| compound | space group | system | theory | remark | conduction-band effective mass [m_0] |
|---|---|---|---|---|---|
| Sn2PbZrO6 | Fm-3m | - | r²SCAN | - | 0.28 |
| NaCuI2 | R-3m | - | DFT-LDA | - | 0.35 |
| ZrSi3O8 | C2/m | - | GGA-PBE | - | 1.07 |
| tetragonal perovskite PTO | - | - | revTPSS | doubtful: the result may have an error that comes from the set-up or the analysis | 0.80 |
| MnSiCO | Cm | biaxially strained by +1.5% in the (001) plane, cell otherwise fixed | GGA-PBE | - | 1.60 |
| Mg3Zn2O5 | R-3m | at 8 GPa | GGA-PBE | - | 0.33 |
| Ga2AlAs3 | Cm | - | GGA-PBE | - | 0.06 |
| Bi2FeAlO6 | R3 | - | SCAN | - | 3.35 |
| Cd2Zn3S3Se2 | R3m | - | WC | - | 0.11 |
| scandium orthophosphate (ScPO4) | I-4 | - | r²SCAN | doubtful | 0.68 |
| Cd4CF4 | I4/mmm | - | r²SCAN | - | 0.23 |
| TiGe3O8 | C2/m | - | GGA-PBE | - | 1.27 |
| tetragonal Ruddlesden-Popper Sr3Hf2O7 | - | - | GGA-PBE | - | 0.51 |
| cadmium(II) chloride (CdCl2) | - | 2D form | PBE+D3(BJ) | - | 0.47 |
| LuAP (LuAlO3) | P6_3/mmc | - | GGA-PBE | - | 0.36 |
| HfZrO4 | Pmmn | +1.6% uniaxial strain along [100], other dimensions held | GGA-PBEsol | - | 0.88 |
| KScZr2O6 | P4/mmm | - | DFT-LDA | doubtful | 0.75 |
| MgZnSn2O6 | R3 | +2.4% biaxial strain parallel to (0001) | PBE+D3 | - | 0.20 |
| MgInAlO4 | R3m | - | WC | - | 0.30 |
| LaYAl2O6 | R32 | [11-20] axis strained uniaxially by +3.6% | vdW-DF-cx | doubtful: the cells may differ in a second way, such as a distortion that only some of them made, so their differences needn't come from the stated change | 1.19 |
| SrPbTi2O6 | Pmm2 | sheared by +4.5% between the [001] and [100] axes | GGA-PBEsol | - | 0.71 |
| Y4AsO4Cl | P2/m | [010] axis strained uniaxially by +0.5% | r²SCAN | - | 0.71 |
| CsRbTeI6 | F-43m | [001] axis strained uniaxially by +3% | DFT-LDA | - | 0.20 |
| GaAl4N5 | Imm2 | - | r²SCAN+D3(BJ) | doubtful | 0.38 |